crystal & space group & case & theory & nearest-neighbor distance of Li at the dislocation core, charge state +1 [angstrom] & Loewdin partial charge of the lithium atom at the dislocation core, for overall defect charge +1 [e] & core-centre distance of the minimum-energy site, charge +1 [angstrom] & Voronoi excess volume, before segregation, of its most favourable core site at charge +1 [%] \\
\hline
SiC & P6$_3$mc & interstitial Li atom at the Si-type core of the Frank partial of vacancy character, 4H polytype, b = 1/4[0001], line direction ⟨11-20⟩, fault plane (0001), lowest-energy core found, one defect every 12.3 Å along the line & r²SCAN & 2.12 & 0.76 & 1.1 & 12.2 \\